## Mo(NH$_2$)I* → Mo(HI)(NH)* on the Mo/N-terminated β-Mo$_2$N(001) surface
r2SCAN+rVV10//rev-vdW-DF2 results
remark: this method puts whole depositions too far uphill; the program warned about an electronic state
reaction energy at infinite separation of the adsorbed species: 2.62 eV

## Re(0001) with 5.7 Cl per nm² on its terrace, etch step *ReCl4 + *Cl → ReCl5(g) (the Re is an adatom, and takes Cl from the terrace), 1.05 nm² cell
r2SCAN+rVV10 results
remark: not checked against measurements; the open-shell product is less sure
energy of reaction with the products at infinite separation: 4.62 eV